First-principles data

formula; symmetry; case; theory; remark; average electron effective mass [m₀]
Ag1 Na1 O4 P1 Tl1; I-4; same cell size and shape as KNaTlPO4; HSE06; -; 0.64
In2 Na2 S3 Te1; C2; -; PBEsol; -; 0.24
Mg3 Ni1 O4; Cmmm; -; r2SCAN+rVV10; doubtful; 1.85
Al1 As8 Ga4 In3; Pm; -; TASK; -; 0.07